First-principles data

crystal & symmetry & case & method & remark & substitution energy [eV] \\
\hline
Pt$_3$Se$_4$ & I4$_1$/amd, tetragonal & nickel on the platinum site ($\mathrm{Ni_{Pt}}$) (6-fold site), 1 of 12 replaced & TM & doubtful: it includes the strain energy of another functional's geometry & -0.13 \\
AlGa$_5$NP$_5$ & Pm, monoclinic & zinc on the gallium site ($\mathrm{Zn_{Ga}}$) (site 4 of 5), 1 of 10 replaced & r2SCAN+D3(BJ)-ATM & - & 1.12 \\
InAgTe$_2$ & Pna2$_1$, orthorhombic & lead on the indium site ($\mathrm{Pb_{In}}$), 1 of 8 replaced & AM05 & doubtful: it includes the strain energy of another functional's geometry & 0.92 \\
CuCo$_4$Ti$_3$ & R-3m, rhombohedral & iron on the cobalt site ($\mathrm{Fe_{Co}}$) (next to 6 Co, 3 Cu and 5 Ti), 1 of 16 replaced & DFT-r2SCAN & doubtful: the cells may be in different spin or electronic states, so their differences needn't come from the stated change & 0.41 \\
Ti$_2$GeO$_6$ & C2/c, monoclinic & iron on the germanium site ($\mathrm{Fe_{Ge}}$), 1 of 4 replaced & DFT-PBEsol & doubtful & 2.39 \\
Sr3HfV2O9 & P-3m1 & Fe substituting for V, 1 in 4 & BLYP & doubtful: it includes the strain energy of another functional's geometry & 3.48 \\
wurtzite-stannite HgCu$_2$SiS$_4$ & - & gallium on the mercury site ($\mathrm{Ga_{Hg}}$), 1 of 4 replaced & BLYP & doubtful: it includes the strain energy of another functional's geometry & -0.10 \\
SnGa$_3$Ni$_4$Sr$_2$ & C222, orthorhombic & thallium on the gallium site ($\mathrm{Tl_{Ga}}$) (4-fold site), 1 of 9 replaced & DFT-HSE06 & - & 0.76 \\
chalcopyrite MgSiP2 & I-42d & Sn substituting for Mg, 1 in 10 & DFT-r2SCAN & - & 3.02 \\
1T-TiS2 & P-3m1 & Lu substituting for Ti, 1 in 9 & rev-vdW-DF2 & - & -0.17 \\
Tl$_5$Nb$_2$S$_4$Br$_9$ & C2/m, monoclinic & indium on the thallium site ($\mathrm{In_{Tl}}$) (6-fold site), 1 of 10 replaced & MACE-MPA-0 (machine-learned potential) & - & 0.37 \\
β-MoGe$_2$ & - & lead on the molybdenum site ($\mathrm{Pb_{Mo}}$), 1 of 9 replaced & SevenNet-0 (machine-learned potential) & - & 2.93 \\
NiTi$_3$ & Pm-3n, cubic & cobalt on the nickel site ($\mathrm{Co_{Ni}}$), 1 of 8 replaced & DFT-PBEsol & - & 0.21 \\
Ni$_2$LaBaAs$_2$ & P-3m1, trigonal & tin on the arsenic site ($\mathrm{Sn_{As}}$), 1 of 8 replaced & DFT-HSE06 & doubtful: it includes the strain energy of another functional's geometry & 1.79 \\
Ga$_{12}$PtY$_4$ & Im-3m, cubic & silicon on the gallium site ($\mathrm{Si_{Ga}}$) (12-fold site), 1 of 24 replaced & DFT-HSE06 & doubtful: it includes the strain energy of another functional's geometry & 0.53 \\
V$_5$As$_3$ & C2/c, monoclinic & phosphorus on the arsenic site ($\mathrm{P_{As}}$) (next to 2 As and 8 V), 1 of 12 replaced & SevenNet-0 (machine-learned potential) & - & -1.11 \\
ScTiCu4GaAl & P4/mmm & Ge substituting for Al, 1 in 4 & DFT (LDA) & doubtful: it includes the strain energy of another functional's geometry & 0.65 \\
BiSn$_7$Ni$_6$ & Pm, monoclinic & lead on the tin site ($\mathrm{Pb_{Sn}}$) (site 5 of 7), 1 of 14 replaced & DFT-r2SCAN & - & 0.52 \\
Rh$_3$BaGe$_2$ & P6/mmm, hexagonal & strontium on the barium site ($\mathrm{Sr_{Ba}}$), 1 of 6 replaced & DFT-HSE06 & - & -0.18 \\
AlSb & F-43m & Na substituting for Al, 1 in 16 & r2SCAN+rVV10 & - & 1.88 \\
TiSnSe4 & P-1 & Hf substituting for Sn, 1 in 4 & r2SCAN+D3(BJ)-ATM & doubtful: it includes the strain energy of another functional's geometry & -3.48 \\
Ag$_3$Fr$_3$Sb$_2$ & R-3m, rhombohedral & cadmium on the silver site ($\mathrm{Cd_{Ag}}$), 1 of 12 replaced & PET-MAD-S 1.6 (machine-learned potential) & - & 0.11 \\
pyrite-type RuO$_2$ & - & phosphorus on the oxygen site ($\mathrm{P_{O}}$), 1 of 32 replaced & DFT-PBEsol & - & 2.74 \\
Mg4CuGa & I422 & Cd substituting for Mg, 1 in 16 & SevenNet-l3i5 (machine-learned potential) & - & -0.02 \\